Simulation summary

[vdW-DF-cx] Sr2PdIn2, (001) film, with a thickness of about 11 Å, orientation given in the ordered crystal's own axes: work function Φ = 3.22 eV
[r2SCAN] FeAu4, (101) film, film thickness ~8 Å, {551}-oriented with respect to the parent cubic axes, Ag in place of the outermost Au: work function Φ = 4.60 eV
[PBEsol] YPt2In, (010) film, with a thickness of about 9 Å, orientation given in the ordered crystal's own axes: work function Φ = 4.24 eV
[r2SCAN+SOC] Sn5As4P (I4/mmm), (001) surface, 14.2 Å film (remark: doubtful): work function Φ = 4.24 eV
[r2SCAN+rVV10] FeNi2 (I4/mmm), (110) facet, film thickness 3.5 Å: work function Φ = 4.78 eV
[HSE06] LaRhNiAl2 (P4/nmm), (100) facet, film thickness 6.4 Å: work function Φ = 3.67 eV
[HSE06] Ba5Ca (P4/mmm), (101) facet, film thickness 13.7 Å: work function Φ = 2.29 eV
[PBEsol] Au4CuGa2 (Pbam), (010) facet, film thickness 12.0 Å: work function Φ = 4.81 eV
[HSE06] Sc5Co4Cu (P4/mmm), (101) facet, film thickness 12.0 Å: work function Φ = 3.19 eV
[MS0] Nb5Se4 (I4/m), (001) facet, film thickness 3.4 Å: work function Φ = 3.88 eV
[SG4] Y2Cu2Ga (Cmmm), (110) facet, film thickness 11.6 Å: work function Φ = 2.95 eV
[r2SCAN] YHf2N3 (P-3m1), (11-20) surface, 8.1 Å film: work function Φ = 2.98 eV
[r2SCAN] ordered HfZr0.5Ti0.5N (Amm2), (010) facet, film thickness 15.0 Å: work function Φ = 3.62 eV
[HSE06] Ga6Te5Se, Ge substituting for Ga (site 2 of 6) in a sheet, 1 in 18 (remark: doubtful): work function Φ = 4.39 eV
[PBEsol] WMo2Cr (P4/mmm), (110) facet, film thickness 4.3 Å: work function Φ = 4.61 eV
[r2SCAN+rVV10] Y2CoZn (Fm-3m), (110) surface, 7.2 Å film: work function Φ = 3.41 eV